First-principles data

- GaN (10-10) slab with every top Ga bonded to one OH and every top N to one H, plus 2.0 adsorbed HCl per nm², 0.99 nm² cell: r²SCAN+rVV10 (remark: from a provisional projection) mean ICOHP for Cl-Ga pairs where the added Cl binds to 1 Ga -6.70 eV, ICOBI bond index of the Cl–Ga bonds, averaged over added Cl with Ga coordination number 1 0.83
- zinc-blende aluminum arsenide in F-43m, no. 216, Ti_Al, net spin 0 μB at charge +1 and 1 μB at charge 0: DD-r²SCAN (+/0) donor level above the valence band 0.82 eV, (+/0) donor level below the conduction band 1.53 eV
- cubic yttrium oxide, N_O-Ge_Y pair, charge +3, spin 1/2, on the Y site with 6 O at a mean 2.28 Å, about C1 symmetry, nucleus: O with 1 N at 1.35 Å and 3 Y at 2.42 to 2.69 Å, 1.35 Å from the atom with the most spin: r²SCAN on HSE06 geometries nuclear quadrupole coupling constant of ¹⁷O -11.7 MHz, Voronoi spin population of the atom 0.231 electrons
- 3C-silicon carbide in F-43m, no. 216, V_Si-Te_Si pair, in the lowest form on its migration path: r2SCAN meta-GGA (remark: a rival form or path lies close; not checked against measurements) lowest eigenvalue of the elastic dipole tensor in charge state +1, with the Fermi level at the VBM (positive for lattice expansion) -23.6 eV, elastic dipole P_mid (intermediate eigenvalue, positive for outward expansion of the crystal), charge +1, E_F = VBM 4.8 eV, maximum eigenvalue of the elastic dipole tensor P_ij for q = +1 and E_F = E_VBM (positive = expansive) 13.3 eV
- Ge_Ga substituent at a Ga dangling-bond site with three N back-bonds near the Si3N4/polar-GaN interfaces, 0.6 Å into the GaN from interface 1, the Ga face, (0001), of GaN against Si3N4: r2SCAN meta-GGA (remark: one site in one model; the same calculation in HSE06 missed its lab check) thermodynamic charge transition level ε(+2/+1) referenced to the GaN valence band maximum 0.35 eV, thermodynamic charge transition level ε(+1/0) referenced to the GaN valence band maximum 0.86 eV
- interstitial H in amorphous In-Sn-Zn-O with an In:Sn:Zn atomic ratio of 1:1:1, mean over O sites bonded to 2 Sn + 2 Zn: r2SCAN meta-GGA (remark: a learned potential made the glass; not checked against measurements) energy referenced to the average over O sites, charge +1 0.22 eV
- the gas-phase ligand exchange HfHI3 + SiH4 → HfH2I2 + SiH3I: r²SCAN-D4//ωB97X-D3(BJ) (remark: not checked against measurements) ΔH_rxn at 298 K 126.4 kJ/mol
- H interstitial close to the Ge(001)/HfO2 interface, 5.3 Å into the Ge from interface 2, the lower (001) face of Ge against HfO2, bonded to 2 Ge at charge +1, bonded to 1 Ge at charge -1: HSE06 hybrid DFT (remark: one site in one model; its depth differs with its charge; this method missed its lab check) E_t − E_v (+1/-1), Ge 0.43 eV, separation of the Ge conduction-band bottom from the +1/-1 charge-state transition level, E_CBM − ε 0.24 eV, ε(+1/-1) − E_VBM, a-HfO2 2.28 eV, CTL (+1/-1) depth below the a-HfO2 CBM 3.27 eV
- gaseous CoCp(CO)(NCMe), name: (acetonitrile)(carbonyl)(cyclopentadienyl)cobalt: B2GP-PLYP-D3(BJ)//ωB97X-D3(BJ) (remark: not checked against measurements; the double hybrid and the other functionals disagree; a ground state's spin is unsure; spin-contaminated) vertical IP 6.70 eV, first adiabatic ionization energy 6.68 eV
- extra O atom at an interstitial site near the amorphous HfO2/amorphous Al2O3 interface, 3.2 Å into the amorphous HfO2 from interface 2, bonded to 1 Al + 1 Hf + 1 O at charge +2, bonded to 1 Al + 2 Hf at charge -2: TASK (remark: one site in one model; the same calculation in HSE06 missed its lab check) Hubbard U of the defect level, U_eff, with q = 0 as the middle charge state 0.50 eV
- diamond cubic silicon, O_i-S_Si pair, net spin 0 μB at charge +2 and 1 μB at charge +1: HISS (remark: such barriers missed their lab check, and real ones can be far lower) classical thermal barrier for hole capture from the 1D configuration-coordinate model, starting charge state +1 0.80 eV, hole capture barrier from Marcus theory (initial charge state +1) 0.10 eV
- reconstructed amorphous SiO2 with OH, plus 5.5 HF per nm², recoil ejection of SiF3 from the surface, kick along the outward normal to the group SiF3 as a whole, which has 2 Si-O bonds to the surface and whose Si lies 1.77 Å below the highest atom, 1.45 nm² cell at 0 K: r2SCAN meta-GGA (remark: a learned potential made the glass) mean d_Si-O to the surface prior to the kick 1.65 angstrom, mean Si-F bond length within the group before the kick 1.68 angstrom, sum of Bader charges over the group's atoms prior to recoil 0.73 e, Bader partial charge on the recoil silicon atom before it is kicked 3.27 e, mean Bader charge ⟨q_O⟩ of its bonding partners before the recoil -1.60 e
- Pd interstitial impurity inside a free-standing trigonal-prismatic (2H) MoSe2 monolayer: HSE06 hybrid DFT (remark: the same atoms are lower as another defect; such sites, shapes and spins missed their lab check) μ_spin, net, at charge 0 2 μB, d(Pd–Se) to the nearest neighbour at q = 0 2.37 angstrom, Bader charge of the Pd atom in charge state 0 -0.13 e, d(Pd–Se) to the nearest neighbour at q = -1 2.36 angstrom, Bader charge of the Pd atom in charge state -1 -0.18 e, d(Pd–Se) to the nearest neighbour at q = -2 2.35 angstrom
- near-interfacial O_i defect in the SiO2-on-Si(001) structure (model #3), 0.1 Å into the Si from interface 1, bonded to 2 Si at charge 0, bonded to 2 Si at charge -2: HSE06 hybrid DFT (remark: one site in one model; its rebonding leaves an atom further out short of a bond; this method missed its lab check) one third of the trace of the 29Si hyperfine tensor A, atom with the most spin, charge state -1 -318.1 MHz
- Si2N2O in Cmc21, Al on Si's site next to a vacancy of N, in its lowest form at each charge: HSE06 hybrid DFT (remark: the supercell may bias an open shell's anisotropy; not checked against measurements) hydrostatic strain-induced shift in formation energy for charge state q = -1 at ΔV/V = -1.5%, with E_F at the valence band maximum 70 meV, hydrostatic strain-induced shift in formation energy for charge state q = -1 at ΔV/V = +1.5%, with E_F at the valence band maximum -73 meV, change in defect formation energy at -2% biaxial strain in the (001) plane for charge state -1, with the Fermi level at the VBM -14 meV, change in defect formation energy at +2% biaxial strain in the (001) plane for charge state -1, with the Fermi level at the VBM -137 meV, ΔE^f (q = -1, E_F = E_v, σ ∥ [100], ε = -1%) 43 meV, ΔE^f (q = -1, E_F = E_v, σ ∥ [100], ε = +1%) -62 meV
- ordered Hf0.5Zr0.5O2 in Pc, no. 7, W_Hf-Ga_Hf pair, polar orthorhombic phase, Hf and Zr in alternate (001) planes, charge -1, spin 1, about C1 symmetry, nucleus: Hf with 7 O at 2.04 to 2.26 Å, 3.53 Å from the atom with the most spin: DD-PBE0 on HSE06 geometries (remark: hardly checked against measurements for such a metal; the isotropic part lacks core polarization) isotropic component of the ¹⁷⁷Hf hyperfine tensor 4.47 MHz, ¹⁷⁷Hf anisotropic hyperfine parameter b (A∥ = a + 2b) 0.27 MHz
- (10-10) surface of β-Si3N4 with NH2 and NH coverages of 4.5 and 4.5 nm⁻², N atom (bonded to 2 C and Hf; one of 4 alike) of intact adsorbed Hf(NMe2)4, coverage 0.76 per nm²: PBEsol ΔSCF on r²SCAN+rVV10 geometries (remark: its lab check passed, but had no case like this) N 1s binding energy (referenced to the vacuum level of the adsorbate-free surface, calibrated to one measured line) 401.05 eV, nitrogen 1s core-electron binding energy shift (ΔCEBE) from the same level in the substrate -0.42 eV
- fluorinated bixbyite In2O3(111) at a bridging F coverage of 3.4 nm⁻², C atom (in C5H7O2; bonded to 3 H and C; one of 2 alike) of reacted acetylacetone (enol) (split into C5H7O2 (on In) and H (on O)), coverage 0.56 per nm²: r²SCAN ΔSCF on r²SCAN+rVV10 geometries (remark: its lab check passed, but had no case like this; other products may be lower) C 1s binding energy (referenced to the vacuum level of the adsorbate-free surface, calibrated to one measured line) 290.22 eV
- amorphous In-Ga oxide (In:Ga = 3:1), In atom (bonded to 5 O at 2.09 to 2.19 Å), defect-free, quenched sample 7: HSE06 on r²SCAN geometries (remark: such values missed their lab check, which had only other elements; a learned potential made the glass) indium-115 quadrupolar coupling C_Q 207 MHz
- zinc-blende cadmium telluride in F-43m, no. 216, Re_Cd: r²SCAN+rVV10 (remark: this charge state isn't settled) Re–Te nearest-neighbour bond length for charge +2 2.59 angstrom, distance of the Re atom from the lattice site, charge +2 0.03 angstrom
- amorphous 1:4:1 indium-gallium-zinc oxide, Ga atom (bonded to 4 O at 1.76 to 1.99 Å), defect-free, quenched sample 7: HSE06 on r²SCAN geometries (remark: such values missed their lab check; a learned potential made the glass; the sign means little, as η is near 1) ⁷¹Ga C_Q -37.7 MHz
- pre-reactive complex for the protonolysis reaction ScCl3 + CH3CH2OH → Sc(CH3CH2O)Cl2 + HCl in the gas phase, singlet: ωB97X-D3(BJ) scandium–chlorine distance for the bond that the reaction cleaves 2.30 angstrom, Mayer bond order for the scandium–chlorine bond that undergoes cleavage in the reaction 1.01, hydrogen–oxygen distance for the bond that the reaction cleaves 0.97 angstrom, Mayer bond order for the hydrogen–oxygen bond that undergoes cleavage in the reaction 0.94, r_Sc–O (bond formed during the reaction) 2.14 angstrom, scandium-oxygen bond order from Mayer analysis for the bond that the reaction forms 0.35
- amorphous Ga2O3, Ga atom (bonded to 4 O; 3.31 Å from the defect) at interstitial H (charge +1; as a hydroxyl; nearest metals Ga at 2.3 Å, Ga at 2.3 Å, Ga at 2.5 Å, Ga at 2.5 Å and Ga at 3.1 Å): r2SCAN meta-GGA (remark: not checked against measurements; a learned potential made the glass; without the cell's charged background, about 0.2 eV higher per unit of positive charge; with the core hole its sign may differ) initial-state Ga 1s binding energy relative to the average for gallium in the defect-free film 0.49 eV, initial-state Ga 1s core-level shift (CLS) from the same atom's binding energy in the pristine structure 0.05 eV
- clean Ta(110), surface Ta atom (bonded to 10 Ta, and to Si of the adsorbate; level with the adsorbate-free surface's top heavy atom) beside the adsorbed product of the step SiHMe3 → SiMe3* + H*, coverage 0.81 per nm²: r²SCAN on r²SCAN+rVV10 geometries (remark: the product may have lower forms) Bader atomic charge q(Ta) in the electronic ground state 0.09 e, Bader atomic charge q(Ta) in the core-hole final state, hole charge counted -0.66 e
- Al(N(CH3)2)F2 fragment on the aluminum-terminated NiAl(100) surface: rev-vdW-DF2 d_min(Al_ads-Al_surf) 2.51 angstrom, d_min(N–Al), adsorbate N to surface Al 2.02 angstrom, d_min(F–Al), adsorbate F to surface Al 1.87 angstrom, internal Al-N bond length of the adsorbate 1.99 angstrom, maximum C–N bond distance in the adsorbate 1.49 angstrom, maximum Al–F bond distance in the adsorbate 1.87 angstrom
- gas-phase insertion ScCp2Cl + SiF2 → Sc(SiClF2)Cp2: collision-limit rate theory on PW6B95-D3(BJ)//ωB97X-D3(BJ) (remark: the same calculation in ωB97M-V missed its lab check on rates; no saddle was found, and the real rate may be far lower; may be far slower at low pressure; the bond is only partly broken in the product) log10 of the upper-bound bimolecular rate constant in cm³/(molecule·s) at 100 °C (high-pressure limit) -9.5, log10 of the upper-bound bimolecular rate constant in cm³/(molecule·s) at 200 °C (high-pressure limit) -9.5, log10 of the upper-bound bimolecular rate constant in cm³/(molecule·s) at 300 °C (high-pressure limit) -9.4, log10 of the upper-bound bimolecular rate constant in cm³/(molecule·s) at 400 °C (high-pressure limit) -9.4
- gaseous Ga(NH2)(NHtBu)2, name: amidobis(tert-butylamido)gallium: binary-encounter-Bethe (BEB) theory on G0W0 levels//ωB97X-D3(BJ) (remark: not checked against measurements) total ionisation cross section σ_ion for 10 eV electrons 0.511 Å², total ionisation cross section σ_ion for 12 eV electrons 1.51 Å², total ionisation cross section σ_ion for 15 eV electrons 4.91 Å², total ionisation cross section σ_ion for 20 eV electrons 12.6 Å², total ionisation cross section σ_ion for 30 eV electrons 23.6 Å², total ionisation cross section σ_ion for 50 eV electrons 32.6 Å²
- gaseous ZnMe(nPr), name: methyl(propyl)zinc: binary-encounter-Bethe (BEB) theory on Hartree-Fock orbitals with an ωB97M-V threshold (remark: this method missed its lab check) maximum total electron-impact ionization cross section 14.2 Å²
- interstitial H in amorphous In-Ga-Zn-O with an In:Ga:Zn atomic ratio of 1:1:2, Fermi level at the conduction band minimum, against ½H2: HISS (remark: a learned potential made the glass; not checked against measurements) std. dev. over samples of E_f at the most stable site, charge +1 0.16 eV
- H-terminated Si0.5Ge0.5(100)-(2×1), one H per dimer atom, with F replacing H at 6.5 nm⁻², recoil ejection of F from the surface, kick along the outward normal to the F atom, which has 1 F-Si bond to the surface and is outermost, 1.22 nm² cell at 0 K: r²SCAN molecular dynamics (remark: not checked against measurements; may be off, as the trajectory didn't conserve energy well) threshold recoil energy at which the F leaves as F3Si 4.69 eV
- regular Al-O bond near the Al2O3/4H-SiC(0001) interface, 1.3 Å into the amorphous Al2O3 from interface 1, the Si face, (0001), of 4H-SiC against Al2O3, total charge 0, reaction: Al-O + H2 → Al-H + H-O: r2SCAN meta-GGA (remark: one path at one site in one model; the bonds that change differ from those named; only H's modes are counted; not checked against measurements) forward-barrier shift from zero-point motion with hydrogen -0.101 eV, ΔE_ZPE‡ (forward, D) -0.071 eV, zero-point energy correction to the reverse barrier for hydrogen -0.156 eV, ZPE correction to the reverse activation energy (D) -0.111 eV, ZPE correction to ΔE_rxn with ordinary hydrogen (protium) 0.056 eV, ΔE_ZPE (reaction, D) 0.039 eV
- gas-phase protolysis Mo(CH2CHCH2)Cp(CO)2 + HBr → MoCpBr(CO)2 + CH3CHCH2: PW6B95-D3(BJ)//ωB97X-D3(BJ) (remark: the same calculation in ωB97M-V missed its lab check on activation energies) ΔH‡ (298 K, singlet path, vs. separated reactants) 55.9 kJ/mol